DFT results

SevenNet-l3i5 (machine-learned potential) predicts that Mg₄SnSe₅ [R3̄m, No. 166] (strained +1.12% in shear between [0001] and [112̄0]) has a strain energy per atom of 0.277 meV atom⁻¹ and a shear stress of 0.355 GPa.
SevenNet-l3i5 (machine-learned potential) gives HfTiCoIn [P4mm, No. 99] (uniaxial strain ε = -1% along [110]) a strain energy per atom of 0.431 meV atom⁻¹ and a uniaxial stress (+ tensile, − compressive) of -0.792 GPa.
HSE gives Ba3As2S8 [P-3m1] (remark: doubtful: it includes the strain energy of another functional's geometry) a ΔH_f of -1.21 eV/atom.
PBEsol+DMFT predicts that BaLuCuAlO5 [P4mm] has a max. long-lived d moment (PM state) of 0.399 μ_B, an instantaneous d-shell moment (maximum over sites) of 0.845 μ_B and a quasiparticle mass renormalization of 3.435.
r²SCAN+SOC gives Fe₅Pd [P3̄m1, No. 164] a density of states within about 0.2 eV of the Fermi energy of 0.688 states/eV per atom, a largest local spin magnetic moment μ_spin of 2.974 μ_B and a maximum on-site orbital magnetic moment (absolute value) of 0.056 μ_B.
HSE06+D3(BJ) gives NbMo₂Se₄Te₂ [P3m1, No. 156] (remark: doubtful: it includes the strain energy of another functional's geometry) a ΔH_f of -0.59 eV/atom.
MACE-MPA-0 (machine-learned potential) predicts that MnFeZn₄ [Immm, No. 71] (remark: without LO-TO splitting) has a top zone-centre optical mode of 225 cm^-1.
HSE gives As₂O₃ [P4̄2₁c, No. 114] a calculated minimum direct band gap of 4.253 eV and a harmonic average of the effective mass of holes over crystal directions of 2.008 m_e. Experiment gives As2O3 (monoclinic, P21/c) a band gap of 4.0 eV.
LDA gives H₃PO₄ [Cm, No. 8] (P = 2 GPa) (remark: doubtful: it relaxed to a cell whose proportions differ from the given one's by over 8%) a harmonic average of the effective mass of holes over crystal directions of 2.052 m_e.
GGA-PBEsol predicts that HgAg₄ [Immm, No. 71] has a mean atomic volume of 17.4 Å³ per atom.
GGA-PBEsol predicts that Li3GdSb2 [P-3m1] has a ρ_calc of 5.589 g/cm^3, a mean NN distance of 2.796 Å, a unit-cell parameter a of 4.514 Å, a cell length c of 7.098 Å and an average distance from the Gd site to its 14 nearest neighbors of 3.399 Å.
GGA-PBEsol gives ZnTiO3 [Pnma] (on the lattice of CdTiO3) (remark: doubtful) an electron effective mass of 1.00 m_e.